{"formula": "Sc3Ti4WTc4Ru4", "sg": "Fm-3m", "case": "(110) surface", "xc": "r²SCAN", "surface energy [J/m2]": 2.43}
{"formula": "Bi3Se2S2", "sg": "C2/m", "case": "(110) surface", "xc": "r2SCAN+rVV10", "surface energy [J/m2]": 0.15}
{"formula": "Y5Th2Ir6", "sg": "I4/mmm", "case": "(001) surface", "xc": "r²SCAN", "surface energy [J/m2]": 0.84}
{"formula": "HfTa2Fe2CuInSb2", "sg": "Imm2, no. 44", "case": "(1 0 1) surface plane, spin polarisation off", "xc": "r²SCAN", "remark": "may be polar", "surface energy [J/m2]": 1.92}